{"formula": "m-hafnium dioxide", "case": "defect pair of a H interstitial and a N atom occupying an O lattice site, charge -1, spin 1/2, on the O site with 3 Hf at a mean 2.08 Å, about C1 symmetry, nucleus: Hf with 7 O at 2.08 to 2.25 Å, 3.26 Å from the atom with the most spin", "xc": "r²SCAN on HSE06 geometries", "remark": "hardly checked against measurements for such a metal; this charge is never the stable one; the orbital term is left out, and may be large; the isotropic part lacks core polarization", "isotropic component of the ¹⁷⁷Hf hyperfine tensor [MHz]": -27.9, "dipolar ¹⁷⁷Hf hyperfine coupling constant T (A∥ = a_iso + 2T) [MHz]": 4.76}